DFT results

compound & space group & functional & E$_{form}$ [eV atom⁻¹] \\
\hline
trigonal La$_{2}$IrO$_{6}$ & P-3, no. 147 & r2SCAN meta-GGA & -2.5 \\
orthorhombic CuAlSeS & Pnma, no. 62 & DFT (PBE) & -0.7 \\
cubic DyRhTe & F-43m, no. 216 & r2SCAN meta-GGA & -1.3 \\
orthorhombic LuSI & Pmmn, no. 59 & r2SCAN+rVV10 & -2.0 \\
hexagonal LaHSe & P-6m2, no. 187 & r2SCAN+rVV10 & -1.8 \\
hexagonal Li$_{2}$CuAs & P6$_{3}$/mmc, no. 194 & r2SCAN meta-GGA & -0.6 \\
rhombohedral tungsten(III) fluoride & R-3c, no. 167 & r2SCAN+U+rVV10 & -2.5 \\
Cs2MnBr4 & Cmc21 & r2SCAN+U+rVV10 & -1.7 \\